Computed values

Q: What does r²SCAN give for Zr₂PtNi₃Si₄ (P4̄m2, no. 115)?
A: The electronic DOS in a window of about ±0.4 eV centered on the Fermi energy is 0.434 states/eV per atom.

Task: estimate the MS-PBEl result for SrIr₄Zn₈ (C2/m, no. 12).
Answer: electronic DOS in a window of about ±0.4 eV centered on the Fermi energy 0.410 states/eV per atom

Task: estimate the GGA-PBEsol result for substitutional Ga on the In site (Ga_{In}) (8-fold site) in SrFe₂In₃ (Cmcm, no. 63) (1 in 12) (remark: not the ground state).
Answer: electronic DOS in a window of about ±0.4 eV centered on the Fermi energy 0.878 states/eV per atom, spin polarization around the Fermi energy -44.98 %, total spin magnetic moment of the cell 16.08 Bohr magnetons and largest local magnetic moment (spin contribution) 2.159 Bohr magnetons

Task: estimate the HSE12 result for a neutral Ni vacancy in Mo2RhNi (Pmmm) (32-atom cell).
Answer: electronic DOS in a window of about ±0.4 eV centered on the Fermi energy 0.423 states/eV per atom

Q: What does v2-sregTM give for neutral antisite Pd on the Al sublattice (Pd_{Al}) in Zr₃Co₂PdAl₃ (P31m, no. 157) (27-atom cell)?
A: The electronic DOS in a window of about ±0.4 eV centered on the Fermi energy is 0.672 states/eV per atom.

Q: What does r²SCAN give for Mg₂La₈Ag₄ZnCu (P2/m, no. 10)?
A: The electronic DOS in a window of about ±0.4 eV centered on the Fermi energy is 0.967 states/eV per atom.

Q: What does HSEsol give for Ag₃CuCo₂Sn₂ (R3̄m, no. 166)?
A: The electronic DOS in a window of about ±0.4 eV centered on the Fermi energy is 0.234 states/eV per atom.

Task: estimate the r²SCAN+rVV10 result for a neutral Pd monovacancy (V_{Pd}) (12-fold site) in Pd₅SnSi (P4/mmm, no. 123) (28-atom cell).
Answer: electronic DOS in a window of about ±0.4 eV centered on the Fermi energy 0.234 states/eV per atom

Task: estimate the GGA-PBEsol result for substitutional Fe on the Ir site (Fe_{Ir}) (site 3 of 3) in Zr₂Ir₃Ni₃ (Pmmm, no. 47) (8.33% Fe).
Answer: electronic DOS in a window of about ±0.4 eV centered on the Fermi energy 0.803 states/eV per atom, spin polarization around the Fermi energy -7.52 %, total spin magnetic moment of the cell 3.406 Bohr magnetons and largest local magnetic moment (spin contribution) 2.237 Bohr magnetons

Task: estimate the optPBE-vdW result for substitutional Pb on the As site (Pb_{As}) in BaRh₂GaAs (I4mm, no. 107) (1 in 5).
Answer: electronic DOS in a window of about ±0.4 eV centered on the Fermi energy 0.364 states/eV per atom

Task: estimate the r²SCAN result for a neutral W monovacancy (V_{W}) in Nb₄WGe₃ (C2/c, no. 15) (32-atom cell).
Answer: electronic DOS in a window of about ±0.4 eV centered on the Fermi energy 0.565 states/eV per atom

Task: estimate the GGA-PBEsol result for a neutral Nb monovacancy (V_{Nb}) in Nb₂Cr₃Co (R3̄m, no. 166) (24-atom cell).
Answer: electronic DOS in a window of about ±0.4 eV centered on the Fermi energy 1.242 states/eV per atom